a-Ga-Zn-O (cation ratio Ga:Zn = 1:2), Zn atom (neighbours O at 1.93, 1.93 and 1.99 Å; H at 1.70 Å; nearest metal Ga at 2.95 Å; 1.7 Å from the defect) at interstitial H (charge -1; as H on metal; nearest metals Zn at 1.7 Å, Ga at 1.7 Å, Ga at 2.7 Å, Zn at 2.8 Å and Zn at 3.1 Å) | DFT-r2SCAN (remark: not checked against measurements; a learned potential made the glass; usually not the lowest form at this charge; without the cell's charged background, about 0.2 eV higher per unit of positive charge; with the core hole its sign may differ) | Zn 1s XPS binding energy shift (initial-state approximation) referenced to the mean of all Zn sites in the defect-free film 0.39 eV | defect-induced initial-state shift in the Zn 1s binding energy of the same atom -0.35 eV